DFT results

## intermetallic Nb3PdAu (space group I4mm)
r2SCAN results
shear modulus: 61.7 GPa
Young's modulus: 167 GPa
Poisson ratio: 0.35
density: 11.2 g/cm³
hydrostatic bulk modulus: 188 GPa
universal anisotropy index: 0.28

## Tl3Ca2UTe6 (space group C2/m)
r2SCAN+rVV10 results
shear modulus: 17.5 GPa
Young's modulus: 44.3 GPa
Poisson ratio: 0.27
density: 6.79 g/cm³
hydrostatic bulk modulus: 31.6 GPa
universal anisotropy index: 1.6

## intermetallic ScMg2Zr2 (space group I4/mmm)
r2SCAN results
shear modulus: 34.4 GPa
Young's modulus: 87.3 GPa
Poisson ratio: 0.27
density: 4.02 g/cm³
hydrostatic bulk modulus: 63.6 GPa
universal anisotropy index: 0.95

## 6H-perovskite Ba3CoSb2O9
r2SCAN+U results
shear modulus: 46.5 GPa
Young's modulus: 123 GPa
Poisson ratio: 0.32
density: 6.59 g/cm³
hydrostatic bulk modulus: 114 GPa
universal anisotropy index: 0.96